DFT results

[PBEsol] LaYAl2O6 in Imm2, -0.8% uniaxial deformation along [100]: hole mass (harmonic mean over directions) = 0.996 m_e, energy relative to the unstrained cell = 0.767 meV/atom, uniaxial stress, positive in tension = -2.710 GPa
[PBEsol] LaGeTaO6 in P42nm: hole mass (harmonic mean over directions) = 4.524 m_e
[r2SCAN] SrMg2O3 in Immm: hole mass (harmonic mean over directions) = 0.922 m_e
[rVV10] C16H6Cl2N4 in P21/c: hole mass (harmonic mean over directions) = 3.006 m_e